Computed values

compound  symmetry  theory  enthalpy of formation [eV per atom]
Fe₂AsSe₃  Pm, no. 6  r²SCAN  -0.26